According to r2SCAN+U, Ba₃Fe₂RhO₉ (P6₃mc, #186) has an elastic constant C11 of 222 GPa, an elastic constant C12 of 81.8 GPa, an elastic constant C13 of 66.2 GPa, an elastic constant C33 of 240 GPa and an elastic constant C44 of 50.6 GPa.
At the r2SCAN level, CaYPtSi₃ (Imm2, #44) shows an Y 4d orbital occupancy per atom of 2.2, an Y 4d-band center vs. EF (occupied states) of -2.64 eV, a Pt 5d orbital occupancy per atom of 9.1, a Pt 5d-band center vs. EF (occupied states) of -3.82 eV, a Si 3p orbital occupancy per atom of 3.1 and a Si 3p-band center vs. EF (occupied states) of -3.58 eV.
According to r2SCAN, ScInSn2 (P4/mmm) has a (ρλ)_max (worst transport axis) of 11.6 ×10⁻¹⁶ Ω m².
At the r2SCAN+rVV10 level, Ba₂ScSnTe₅ (Cmc2₁, #36) shows an electronic density of states N(EF) with SO coupling of 0.20 per eV per atom.